Computed values

Q: What does DFT (r2SCAN) give for tetragonal LaC2 (space group I4/mmm) (r2SCAN structure)?
A: The ballistic conductance per area (across the (001) plane) is 0.698 ×10¹⁵ S/m², the ballistic conductance per area (across the (100) plane) is 0.552 ×10¹⁵ S/m², the ballistic conductance per area (across the (110) plane) is 0.517 ×10¹⁵ S/m², the ballistic conductance per area (across the (101) plane) is 0.594 ×10¹⁵ S/m² and the ballistic conductance per area (across the (111) plane) is 0.549 ×10¹⁵ S/m².

Q: What does transition-state theory on optB88-vdW//r2SCAN+rVV10 give for MoO2Cl2 adsorbed on a full inhibitor layer of phenol (bound by phenol → C6H5O* + H*; 1.7 per nm²), less one molecule per cell, on amorphous Si3N4 with 4.3 NH2 and 4.3 NH per nm² (1.16 nm² cell) (remark: not checked against measurements; one patch of a glass that a learned potential made; the slab has a lower form; with estimated vibrations)?
A: The Arrhenius activation energy of molecular desorption (400 °C) is 1.42 eV, the log10 of the rate constant of molecular desorption in s⁻¹ (250 °C) is 5.0, the log10 of the rate constant of molecular desorption in s⁻¹ (400 °C) is 8.0 and the log10 of the rate constant of molecular desorption in s⁻¹ (550 °C) is 9.9.

Q: What does PBEsol ΔSCF on r2SCAN+rVV10 geometries give for a Hf atom (in C7H12HfN; bonded to H, N and 5 C, and to O of the surface) of the adsorbed product of the step O-Hf(C5H5)(NMe2)2* + H2 → O-HfH(C5H5)(NMe2)* + HNMe2 (earlier: HfCp(NMe2)3 binds at O-H and loses NMe2 as HNMe2) on (101) face of alpha-cristobalite SiO2 carrying 4.9 hydroxyls per square nanometre as single silanols (adsorbate coverage of 0.61 per nm²) (remark: its lab check passed, but had no case like this; its calibration, in a metal, may not carry over; the product may have lower forms; less sure for a transition metal in a compound)?
A: The core-level Hf 4f7/2 binding energy (from the vacuum level of the adsorbate-free surface, calibrated to one measured line) is 21.27 eV.

Task: estimate the transition-state theory on r2SCAN+rVV10 result for the reaction Hf(MeCp)2Me(OMe) → C14H19HfO* + H* (by C-H scission; Hf(MeCp)2Me(OMe) = methoxo(methyl)bis(methylcyclopentadienyl)hafnium) at a full inhibitor layer of (dimethylamino)trimethylsilane (bound by SiMe3(NMe2) → SiC5H14N* + ½ H2; 1.9 per nm²) on clean Ru(0001) surface (1.57 nm² slab cell, gas phase at 10 Pa) (remark: not checked against measurements; an unconfirmed saddle; assumes that the H is carried off; the inhibitors move aside, over an unknown barrier; with estimated vibrations).
Answer: log10 of the net rate per site in s⁻¹, ignoring competing reactions (150 °C) -2.2, log10 of the net rate per site in s⁻¹, ignoring competing reactions (250 °C) -2.7 and log10 of the net rate per site in s⁻¹, ignoring competing reactions (350 °C) -2.9

Task: estimate the PBEsol ΔSCF on r2SCAN+rVV10 geometries result for a Hf atom (bonded to 2 Cl and 10 C) of intact adsorbed HfCp2Cl2 on bare Cu(111) (coverage 1.14 per nm²) (remark: its lab check passed, but had no case like this; its calibration, in a metal, may not carry over; a charge-transfer final state, so the main line may lie higher; less sure for a transition metal in a compound).
Answer: core-level Hf 4f7/2 binding energy (from the Fermi level, calibrated to one measured line) 16.04 eV

Q: What does DFT (r2SCAN) give for interstitial Ni in alpha-Al2O3 (space group R-3c) (charge 0) (remark: such values missed their lab check)?
A: The initial-state O 1s binding-energy shift from the perfect crystal (one atom 1.8 Å from the defect's centre, the lower in value of 2 sorts there) is 0.00 eV, the initial-state O 1s binding-energy shift from the perfect crystal (one atom 1.8 Å from the defect's centre, the higher in value of 2 sorts there) is 0.41 eV, the initial-state O 1s binding-energy shift from the perfect crystal (mean over 2 atoms 2.2 Å from the defect's centre) is 0.09 eV, the initial-state O 1s binding-energy shift from the perfect crystal (one atom 2.6 Å from the defect's centre) is 0.07 eV, the initial-state O 1s binding-energy shift from the perfect crystal (one atom 2.7 Å from the defect's centre, the lower in value of 2 sorts there) is -0.03 eV and the initial-state O 1s binding-energy shift from the perfect crystal (one atom 2.7 Å from the defect's centre, the higher in value of 2 sorts there) is 0.07 eV.

Task: estimate the RPBE//rev-vdW-DF2 result for the splitting of adsorbed Ta(NH)Cl5 into adsorbed Ta(NH)Cl4 and one chlorine adatom on the nitrogen-terminated (10-11) plane of epsilon-phase TaN (remark: this method puts whole depositions too far uphill; a bond is so stretched that an adsorbate may be little more than its pieces).
Answer: reaction energy (each species adsorbed separately) -2.32 eV

Q: What does LAK give for Cu4KSe3 (space group P4/mmm) (DFT-r2SCAN optimised crystal structure)?
A: The product ρλ of resistivity and mean free path (constant mean free path, along a) is 24.0 ×10⁻¹⁶ Ω m², the product ρλ of resistivity and mean free path (constant mean free path, along c) is 104 ×10⁻¹⁶ Ω m² and the product ρλ of resistivity and mean free path (constant mean free path, from the conductivity's mean over directions) is 32.3 ×10⁻¹⁶ Ω m².

Task: estimate the DFT-PBEsol result for wurtzite AlN with 8.33% B on the cation sublattice ((0001)-oriented film at +3% epitaxial strain, biaxial, one Al44B4N48 special quasirandom structure, uniform switching through the hexagonal layered (h-BN-type) phase).
Answer: spontaneous polarization (half the charge switched along c) 123.0 μC/cm²

Q: What does DFT (r2SCAN) give for a lattice vacancy (VRh) in rhodium metal (space group Fm-3m) (bigger simulation cell, 256 atomic sites) (remark: this method missed its lab check on diffusion in compounds, but not in pure metals)?
A: The migration barrier is 1.92 eV.

Task: estimate the DFT (r2SCAN) result for a substitutional Si impurity at the Ga site complexed with H in an interstitial position (Si_Ga–H_i) in beta-gallium(III) oxide (space group C2/m) (charge 0, at a 4-fold site of Ga, C1 symmetry, local vibrational mode: the 2nd highest of 5).
Answer: share of the mode's kinetic energy (on the defect's H) 0.97

Q: What does r2SCAN + Boltzmann transport with a constant mean free path give for L12 SnNi3 (DFT-r2SCAN optimised crystal structure) (remark: not checked against measurements)?
A: The transverse orbital magnetoresistance Δρ/ρ (averaged over three axes, with field times mean free path at 100 T nm) is 1.2 %, the transverse orbital magnetoresistance Δρ/ρ (averaged over three axes, with field times mean free path at 1000 T nm) is 40 %, the longitudinal orbital magnetoresistance Δρ/ρ (averaged over three axes, with field times mean free path at 100 T nm) is 0.29 % and the longitudinal orbital magnetoresistance Δρ/ρ (averaged over three axes, with field times mean free path at 1000 T nm) is 4.3 %.

Task: estimate the ωB97M-V/SMD//B3LYP-D4 result for aqueous Ge-Sn scission with F⁻ as the etching species (GeH3-SnH3 cluster for GeSn) (microsolvated by 3 additional H2O, c(etchant) = 1 mol/L, direct path without an adduct) (remark: this method missed its lab check).
Answer: electronic energy of the reactant complex relative to the separated reactants -21.7 kJ/mol, electronic energy of the first transition state relative to the separated reactants (Ge-F forms, Ge-O forms and Ge-Sn breaks) 62.0 kJ/mol, electronic energy of the intermediate relative to the separated reactants (with the bond broken and a new group on the center) 44.5 kJ/mol, electronic energy of the second transition state relative to the separated reactants (H transfer) 109.0 kJ/mol and electronic energy of the product complex relative to the separated reactants 26.8 kJ/mol

Q: What does r2SCAN+rVV10 give for a free-standing (001) film of 6 cation layers cut from polar orthorhombic (Pca21) ZrO2 (polar axis c, with 1 H2O taken up on each face per 27 Å² cell, faces named by its polarization as cut) (remark: not checked against measurements)?
A: The energy of the crystal that it was cut from relative to the bulk monoclinic (P21/c) phase is 34.8 meV per cation.

Q: What does LAK ΔSCF on r2SCAN geometries give for an O atom (neighbours Zn at 2.08 Å (which has 4 O), Zn at 2.14 Å (4 O), In at 2.14 Å (5 O), Zn at 2.18 Å (5 O), In at 2.21 Å (4 O); 2.56 Å from the defect) at an O vacancy holding one H (charge +1; as H on metal; the missing O was bonded to 2 In and 2 Zn; nearest metals Zn at 1.8 Å, In at 2.2 Å, In at 2.4 Å, Zn at 2.6 Å and Zn at 3.0 Å) in amorphous In-Zn oxide (In:Zn = 1:3) (remark: not checked against measurements; a learned potential made the glass; without the cell's charged background, about 0.2 eV higher per unit of positive charge)?
A: The core-level O 1s binding-energy shift (relative to its element's mean in the defect-free film) is 0.56 eV.

Q: What does B2GP-PLYP-D3(BJ)//ωB97X-D3(BJ) give for the gas-phase dissociative ionization e⁻ + SiMe3(NHtBu) → SiMe3⁺ + NHtBu + 2 e⁻ (remark: not checked against measurements)?
A: The thermochemical threshold energy at 0 K is 10.50 eV.

Q: What does transition-state theory on rev-vdW-DF2//r2SCAN+rVV10 give for the reaction Mo(CO)6 → Mo(CO)5* + CO* at a full inhibitor layer of trimethoxy(phenyl)silane (bound by SiPh(OMe)3 → SiC9H13O3* + ½ H2; 1.3 per nm²), less one molecule per cell, on clean Mo(110) surface (1.54 nm² slab cell, gas phase at 10 Pa) (remark: not checked against measurements; from a constrained structure, not a true saddle; with estimated vibrations)?
A: The log10 of the net rate per site in s⁻¹, ignoring competing reactions (150 °C) is 4.2, the log10 of the net rate per site in s⁻¹, ignoring competing reactions (250 °C) is 4.2 and the log10 of the net rate per site in s⁻¹, ignoring competing reactions (350 °C) is 4.1.

Task: estimate the r2SCAN+rVV10 result for 4-atom W cluster on the Ta(110) surface (lowest-energy flat-lying configuration).
Answer: shortest W-W distance within the cluster 2.53 Å, shortest distance to a surface Ta atom 2.55 Å, net Bader charge on the cluster -1.49 e, net Hirshfeld spin moment on the cluster 0.0 μB and adhesion energy against the free cluster frozen in this shape (positive if bound) 16.85 eV

Task: estimate the HSE06 on r2SCAN geometries result for sp²-bonded amorphous BN with a single Ru interstitial (cell average, taking the minimum-energy configuration from each cell) (remark: not checked against measurements; the glass is a bond-switching model).
Answer: transition level above valence band (0/-1) 2.39 eV

Task: estimate the DFT (r2SCAN) result for GaAs (space group F-43m) doped with Bi to 1.4×10²¹ cm⁻³ (6.25% substitution of As) (neutral dopant in a -43m configuration, repeated periodically, cell clamped at the dopant-free r2SCAN lattice) (remark: not checked against measurements).
Answer: mean nearest-neighbor distance of Bi 2.633 Å, displacement of Bi from the lattice site 0.00 Å and mean nearest-neighbor distance of the replaced atom in the undoped host 2.454 Å

Q: What does r2SCAN+rVV10 give for monoclinic (P21/c) ZrO2 with Ba on 6.25% of the cation sites and W on 6.25% of the cation sites (stress-free, one quasi-random Zr28Ba2W2O64 cell)?
A: The monoclinic angle is 97.4 degrees and the volume per cation site is 36.44 Å³.

Q: What does r2SCAN with half a core hole give for a hydroxyl's O at interstitial H (charge +1) in amorphous 3:1:2 indium-gallium-zinc oxide (remark: such values missed their lab check; a learned potential made the glass; some sites include a lasting rearrangement of the glass)?
A: The centroid of the O K-edge absorption (over 528 to 548 eV, with 1 eV broadening, calibrated to ZnO's measured peak, mean over 16 sites) is 539.98 eV, the centroid of the O K-edge absorption (over 528 to 548 eV, with 1 eV broadening, calibrated to ZnO's measured peak, lowest of 16 sites) is 539.21 eV, the centroid of the O K-edge absorption (over 528 to 548 eV, with 1 eV broadening, calibrated to ZnO's measured peak, highest of 16 sites) is 540.43 eV, the scatter (1σ) of the centroid of the O K-edge absorption (over 16 sites) is 0.28 eV, the centroid of the O K-edge absorption (over 528 to 548 eV, with 1 eV broadening, calibrated to ZnO's measured peak, mean over the 6 sites where it's bonded to 2 In and 1 Zn) is 540.02 eV and the centroid of the O K-edge absorption (over 528 to 548 eV, with 1 eV broadening, calibrated to ZnO's measured peak, mean over the 3 sites where it's bonded to 3 In) is 539.80 eV.

Q: What does r2SCAN+rVV10//rev-vdW-DF2 give for the SiH3N(CH3)2* ⟶ SiH2N(CH3)2* + H* dissociation on the mixed Ru/Si-terminated (110) facet of RuSi (CsCl type) (remark: not checked against measurements)?
A: The reaction energy (each species adsorbed separately) is -0.03 eV.

Q: What does LAK on r2SCAN geometries give for an O atom (bonded to 2 Ga and 1 Zn; to 1 Ga and 2 Zn without the defect; 3.46 Å from the defect) at an O vacancy (charge +2; the missing O was bonded to 1 Ga and 3 Zn; nearest metals Ga at 2.5 Å, Zn at 2.6 Å, Zn at 2.7 Å, Zn at 2.8 Å and Ga at 3.6 Å) in amorphous Ga-Zn oxide (Ga:Zn = 1:1) (remark: such values missed their lab check; a learned potential made the glass; includes a lasting rearrangement of the glass)?
A: The quadrupole coupling C_Q of ¹⁷O is -4.61 MHz.

Task: estimate the HSE06 on r2SCAN geometries result for an O atom (bonded to 2 In and 2 Zn; 3.21 Å from the defect) at interstitial H (charge +1; as a hydroxyl; nearest metals Ga at 2.4 Å, In at 2.5 Å, Zn at 2.6 Å, In at 2.6 Å and Zn at 3.0 Å) in amorphous In-Ga-Zn oxide (In:Ga:Zn = 2:1:1) (remark: such values missed their lab check; a learned potential made the glass).
Answer: quadrupole coupling C_Q of ¹⁷O -1.12 MHz

Task: estimate the PBEsol on r2SCAN+rVV10 geometries result for a free-standing (101) film of 5 cation layers cut from tetragonal (P42/nmc) HfO2 (indexed on a 3.6 × 3.6 × 5.2 Å cell, with 3 NH3 taken up on each face per 45 Å² cell) (remark: not checked against measurements; it may have no barrier to the lower form; only metastable).
Answer: surface energy (mean of both faces, relative to the crystal and free NH3 at 0 K) 0.19 J/m², energy relative to the bulk monoclinic (P21/c) phase and free NH3 at 0 K 187.7 meV per cation and energy change from the bare film (per NH3 taken up, negative if favorable) -0.979 eV

Task: estimate the DFT (r2SCAN) result for Zr6CuBi2 (space group P-62m) (r2SCAN structure).
Answer: ballistic conductance per area (across the (0001) plane) 0.629 ×10¹⁵ S/m², ballistic conductance per area (across the (10-10) plane) 0.201 ×10¹⁵ S/m², ballistic conductance per area (across the (11-20) plane) 0.200 ×10¹⁵ S/m² and ballistic conductance per area (across the (10-11) plane) 0.561 ×10¹⁵ S/m²

Task: estimate the DFT-PBEsol result for a substitutional Ga impurity at the Ti site (GaTi) in C54 titanium disilicide (space group Fddd) (remark: not checked against measurements).
Answer: change in formation energy at a hydrostatic volume change of -1.5% 40 meV, change in formation energy at a hydrostatic volume change of +1.5% -43 meV, change in formation energy at -2% biaxial strain in the (001) plane -50 meV, change in formation energy at +2% biaxial strain in the (001) plane -58 meV, change in formation energy at -1% strain under uniaxial stress along [100] -28 meV and change in formation energy at +1% strain under uniaxial stress along [100] 16 meV

Task: estimate the DFT (r2SCAN) result for an O atom (bonded to 3 Ga at 1.85 to 1.92 Å) in amorphous 1:3:2 indium-gallium-zinc oxide (pristine, quenched model 1) (remark: such values missed their lab check; a learned potential made the glass).
Answer: quadrupole coupling C_Q of ¹⁷O 5.43 MHz and field-gradient asymmetry η 0.26

Q: What does RPBE//rev-vdW-DF2 give for BH_ads on iridium (211) (remark: the same calculation in rev-vdW-DF2 missed its lab check)?
A: The formation energy (against BH3(g) and H2(g)) is -2.18 eV.

Q: What does ωB97M-V//ωB97X-D3(BJ) give for the gas-phase dissociative ionization e⁻ + InMe3(OMe2) → InMe3 + Me2O⁺ + 2 e⁻ (remark: not checked against measurements)?
A: The thermochemical threshold energy at 0 K is 10.27 eV.

Q: What does ωB97M-V//ωB97X-D3(BJ) give for gaseous TaOF (name: fluorooxotantalum) (remark: spin-contaminated)?
A: The change in the cation's energy on relaxing from the neutral's geometry is -0.12 eV and the change in the anion's energy on relaxing from the neutral's geometry is -0.16 eV.